Formula	System	Theory	Remark	Principal ¹⁷⁷Hf hyperfine value (smallest in size) [MHz]	Principal ¹⁷⁷Hf hyperfine value (middle in size) [MHz]	Principal ¹⁷⁷Hf hyperfine value (largest in size) [MHz]
m-HfO2	interstitial copper atom, charge +2, spin 1/2, about Ci symmetry, nucleus: Hf with 7 O at 2.03 to 2.25 Å, 3.78 Å from the atom with the most spin, mean of 2 alike	HSE06	hardly checked against measurements for such a metal; the isotropic part lacks core polarization	1.02	1.05	2.84